Within r2SCAN, rhombohedral Co4MnTi3 in No. 166 is found to have a maximum on-site magnetic moment of 3.51 μB, a magnetization of 0.77 T, an absolute spin polarisation at the Fermi level of 65 % and a lowest energy among non-FM spin configurations, referenced to FM of 45 meV per magnetic atom.